Simulation summary

Compound	Space group	System	Functional	Result
orthorhombic TlCuHfSe3	No. 63	Cd_Tl defect, with 25% cadmium	r²SCAN	unit-cell edge length a 3.836 Å; lattice constant b 14.51 Å; lattice parameter c 10.14 Å; average bond length at the dopant site (12 nearest neighbors) 3.501 Å; volume change per atom -1.651 %
tetragonal YRu2Ga2B	No. 123	Co_Ru defect, 1 in every 8 substituted	r²SCAN	unit-cell edge length a 4.123 Å; lattice parameter c 5.434 Å; average bond length at the dopant site (2 nearest neighbors) 2.010 Å; volume change per atom -1.267 %